* polar orthorhombic (Pca21) ZrO2 with Mg on 3.12% of the cation sites and compensating vacancies on 1.56% of the O sites, (111) film at +2% biaxial strain, one quasi-random Zr31MgO63 cell, single domain, axis 1 the long one and 3 along the polarization as counted from fluorite: DFT-PBEsol (remark: not checked against measurements) piezoelectric constant d33,f of a clamped film (along its normal) 1.51 pm/V
* polar orthorhombic (Pca21) ZrO<sub>2</sub>, (011) film at 0% biaxial strain, single domain, axis 1 the long one and 3 along the polarization as counted from fluorite: DFT-PBEsol (remark: not checked against measurements) piezoelectric constant d33,f of a clamped film (along its normal) -1.90 pm/V
* zinc- and titanium-codoped wurtzite GaN, with 16.7% and 16.7% of cation sites occupied, respectively, (0001) film at -2% biaxial strain, one quasi-random Ga32Zn8Ti8N48 cell, single domain: DFT (r2SCAN) (remark: the same calculation in r2SCAN+rVV10 missed its lab check) piezoelectric constant d33,f of a clamped film (along its normal) 1.43 pm/V
* wurtzite GaN with Y on 33.3% of the cation sites, (0001) film at +3% biaxial strain, one quasi-random Ga32Y16N48 cell, single domain: r2SCAN+rVV10 (remark: this method missed its lab check) piezoelectric constant d33,f of a clamped film (along its normal) 11.21 pm/V
* polar orthorhombic (Pca21) Hf0.5Zr0.5O2 with Sb on 18.8% of the cation sites and compensating vacancies on 4.69% of the O sites, stress-free, one quasi-random Hf13Zr13Sb6O61 cell, single domain, axis 1 the long one and 3 along the polarization as counted from fluorite: DFT-PBEsol (remark: not checked against measurements) piezoelectric constant d33,f of a clamped film (along c) -3.65 pm/V
* polar orthorhombic (Pca21) Hf<sub>0.5</sub>Zr<sub>0.5</sub>O<sub>2</sub> with Mg on 6.25% of the cation sites and compensating vacancies on 3.12% of the O sites, (001) film at +2% biaxial strain, one quasi-random Hf15Zr15Mg2O62 cell, single domain, axis 1 the long one and 3 along the polarization as counted from fluorite: r2SCAN+rVV10 (remark: not checked against measurements) piezoelectric constant d33,f of a clamped film (along its normal) -3.90 pm/V
* B-substituted wurtzite Al<sub>0.67</sub>Sc<sub>0.33</sub>N (16.7% cation-site substitution), (0001) film at +2% biaxial strain, one quasi-random Al24Sc16B8N48 cell, single domain: DFT (LDA) (remark: the same calculation in r2SCAN+rVV10 missed its lab check) piezoelectric constant d33,f of a clamped film (along its normal) 20.22 pm/V
* Sc-substituted wurtzite AlN (50% cation-site substitution), (0001) film at -3% biaxial strain, one quasi-random Al24Sc24N48 cell, single domain: DFT (r2SCAN) (remark: not checked against measurements) piezoelectric constant d33,f of a clamped film (along its normal) 10.66 pm/V
* hafnium-doped wurtzite AlN (6.25% of the cation sites) with 2.08% compensating cation vacancies, (0001) film at +2% biaxial strain, one quasi-random Al44Hf3N48 cell, single domain: DFT (LDA) (remark: the same calculation in r2SCAN+rVV10 missed its lab check) piezoelectric constant d33,f of a clamped film (along its normal) 10.06 pm/V
* B-substituted wurtzite AlN (8.33% cation-site substitution), (0001) film at +3% biaxial strain, one quasi-random Al44B4N48 cell, single domain: DFT-PBEsol (remark: the same calculation in r2SCAN+rVV10 missed its lab check) piezoelectric constant d33,f of a clamped film (along its normal) 8.21 pm/V
* HfO<sub>2</sub>:(Al,Ta) in the polar Pca2₁ phase, on 6.25% and 6.25% of cation sites respectively, (001) film at 0% biaxial strain, one quasi-random Hf28Al2Ta2O64 cell, single domain, axis 1 the long one and 3 along the polarization as counted from fluorite: DFT (r2SCAN) (remark: not checked against measurements) piezoelectric constant d33,f of a clamped film (along its normal) -3.84 pm/V
* Lu-substituted wurtzite GaN (8.33% cation-site substitution), (0001) film at +2% biaxial strain, one quasi-random Ga44Lu4N48 cell, single domain: DFT-PBEsol (remark: the same calculation in r2SCAN+rVV10 missed its lab check) piezoelectric constant d33,f of a clamped film (along its normal) 4.69 pm/V
* zinc- and titanium-codoped wurtzite AlN, with 8.33% and 8.33% of cation sites occupied, respectively, (0001) film at -2% biaxial strain, one quasi-random Al40Zn4Ti4N48 cell, single domain: DFT (r2SCAN) (remark: the same calculation in r2SCAN+rVV10 missed its lab check) piezoelectric constant d33,f of a clamped film (along its normal) 3.20 pm/V
* Y-substituted wurtzite GaN (16.7% cation-site substitution), (0001) film at -1% biaxial strain, one quasi-random Ga40Y8N48 cell, single domain: DFT (r2SCAN) (remark: the same calculation in r2SCAN+rVV10 missed its lab check) piezoelectric constant d33,f of a clamped film (along its normal) 3.59 pm/V
* wurtzite AlN with In on 33.3% of the cation sites, (0001) film at -3% biaxial strain, one quasi-random Al32In16N48 cell, single domain: r2SCAN+rVV10 (remark: this method missed its lab check) piezoelectric constant d33,f of a clamped film (along its normal) 2.14 pm/V
* magnesium- and tantalum-codoped wurtzite AlN, with 16.7% and 8.33% of cation sites occupied, respectively, (0001) film at +3% biaxial strain, one quasi-random Al36Mg8Ta4N48 cell, single domain: DFT (r2SCAN) (remark: the same calculation in r2SCAN+rVV10 missed its lab check) piezoelectric constant d33,f of a clamped film (along its normal) 13.31 pm/V
* polar orthorhombic (Pca21) Hf<sub>0.5</sub>Zr<sub>0.5</sub>O<sub>2</sub> with Er on 6.25% of the cation sites and compensating vacancies on 1.56% of the O sites, (111) film at -2% biaxial strain, one quasi-random Hf15Zr15Er2O63 cell, single domain, axis 1 the long one and 3 along the polarization as counted from fluorite: DFT-PBEsol (remark: not checked against measurements) piezoelectric constant d33,f of a clamped film (along its normal) -3.21 pm/V
* Mg-substituted wurtzite ZnO (66.7% cation-site substitution), (0001) film at +1% biaxial strain, one quasi-random Mg32Zn16O48 cell, single domain: DFT (r2SCAN) (remark: the same calculation in r2SCAN+rVV10 missed its lab check) piezoelectric constant d33,f of a clamped film (along its normal) 13.23 pm/V
* magnesium- and silicon-codoped wurtzite AlN, with 16.7% and 16.7% of cation sites occupied, respectively, (0001) film at +1% biaxial strain, one quasi-random Al32Mg8Si8N48 cell, single domain: DFT (r2SCAN) (remark: the same calculation in r2SCAN+rVV10 missed its lab check) piezoelectric constant d33,f of a clamped film (along its normal) 4.95 pm/V
* wurtzite ZnO with Be on 8.33% of the cation sites, (0001) film at 0% biaxial strain, one quasi-random Zn44Be4O48 cell, single domain: DFT-PBEsol (remark: the same calculation in r2SCAN+rVV10 missed its lab check) piezoelectric constant d33,f of a clamped film (along its normal) 5.29 pm/V
* polar orthorhombic (Pca21) Hf<sub>0.5</sub>Zr<sub>0.5</sub>O<sub>2</sub> with Mg on 3.12% of the cation sites and compensating vacancies on 1.56% of the O sites, (111) film at -2% biaxial strain, one quasi-random Zr16Hf15MgO63 cell, single domain, axis 1 the long one and 3 along the polarization as counted from fluorite: r2SCAN+rVV10 (remark: not checked against measurements) piezoelectric constant d33,f of a clamped film (along its normal) -3.20 pm/V
* polar orthorhombic (Pca21) Hf<sub>0.5</sub>Zr<sub>0.5</sub>O<sub>2</sub> with Y on 12.5% of the cation sites and compensating vacancies on 3.12% of the O sites, (111) film at -2% biaxial strain, one quasi-random Hf14Zr14Y4O62 cell, single domain, axis 1 the long one and 3 along the polarization as counted from fluorite: DFT-PBEsol (remark: not checked against measurements) piezoelectric constant d33,f of a clamped film (along its normal) -2.35 pm/V
* polar orthorhombic (space group No. 29) ZrO<sub>2</sub> co-substituted with La (6.25% of cation sites) and Gd (6.25% of cation sites) plus compensating O-site vacancies (3.12% of O sites), stress-free, one quasi-random Zr28La2Gd2O62 cell, single domain, axis 1 the long one and 3 along the polarization as counted from fluorite: hybrid DFT (HSE06) (remark: not checked against measurements; the polar phase is strongly distorted; functionals disagree widely) piezoelectric constant d33,f of a clamped film (along c) 0.39 pm/V
* calcium- and hafnium-codoped wurtzite GaN, with 16.7% and 16.7% of cation sites occupied, respectively, (0001) film at +2% biaxial strain, one quasi-random Ga32Ca8Hf8N48 cell, single domain: r2SCAN+rVV10 (remark: this method missed its lab check) piezoelectric constant d33,f of a clamped film (along its normal) 9.99 pm/V
* polar orthorhombic (Pca21) Hf<sub>0.5</sub>Zr<sub>0.5</sub>O<sub>2</sub> with Dy on 18.8% of the cation sites and compensating vacancies on 4.69% of the O sites, stress-free, one quasi-random Hf13Zr13Dy6O61 cell, single domain, axis 1 the long one and 3 along the polarization as counted from fluorite: DFT (LDA) (remark: not checked against measurements; the polar phase is strongly distorted; a more distorted form of the stress-free polar phase is lower; functionals disagree widely) piezoelectric constant d33,f of a clamped film (along c) 0.25 pm/V
* calcium- and hafnium-codoped wurtzite AlN, with 8.33% and 8.33% of cation sites occupied, respectively, (0001) film at +3% biaxial strain, one quasi-random Al40Ca4Hf4N48 cell, single domain: DFT (r2SCAN) (remark: the same calculation in r2SCAN+rVV10 missed its lab check) piezoelectric constant d33,f of a clamped film (along its normal) 11.09 pm/V
* polar orthorhombic (Pca21) ZrO2 with La on 6.25% of the cation sites and Nb on 6.25% of the cation sites, (001) film at 0% biaxial strain, one quasi-random Zr28La2Nb2O64 cell, single domain, axis 1 the long one and 3 along the polarization as counted from fluorite: DFT (LDA) (remark: not checked against measurements) piezoelectric constant d33,f of a clamped film (along its normal) -5.93 pm/V
* wurtzite AlN with Sc on 8.33% of the cation sites, (0001) film at -1% biaxial strain, one quasi-random Al44Sc4N48 cell, single domain: r2SCAN+rVV10 (remark: not checked against measurements) piezoelectric constant d33,f of a clamped film (along its normal) 4.25 pm/V
* polar orthorhombic (Pca21) ZrO2 with Y on 6.25% of the cation sites and compensating vacancies on 1.56% of the O sites, (001) film at -2% biaxial strain, one quasi-random Zr30Y2O63 cell, single domain, axis 1 the long one and 3 along the polarization as counted from fluorite: r2SCAN+rVV10 (remark: not checked against measurements; functionals disagree widely) piezoelectric constant d33,f of a clamped film (along its normal) -2.39 pm/V
* wurtzite ZnO with Mg on 16.7% of the cation sites, (0001) film at 0% biaxial strain, one quasi-random Zn40Mg8O48 cell, single domain: DFT (LDA) (remark: the same calculation in r2SCAN+rVV10 missed its lab check) piezoelectric constant d33,f of a clamped film (along its normal) 6.14 pm/V
* polar orthorhombic (Pca21) ZrO2 with Ge on 6.25% of the cation sites, (001) film at -2% biaxial strain, one quasi-random Zr30Ge2O64 cell, single domain, axis 1 the long one and 3 along the polarization as counted from fluorite: DFT (r2SCAN) (remark: not checked against measurements) piezoelectric constant d33,f of a clamped film (along its normal) -2.75 pm/V
* polar orthorhombic (Pca21) HfO<sub>2</sub> with Y on 6.25% of the cation sites and compensating vacancies on 1.56% of the O sites, (111) film at -3% biaxial strain, one quasi-random Hf30Y2O63 cell, single domain, axis 1 the long one and 3 along the polarization as counted from fluorite: DFT (LDA) (remark: not checked against measurements) piezoelectric constant d33,f of a clamped film (along its normal) -3.30 pm/V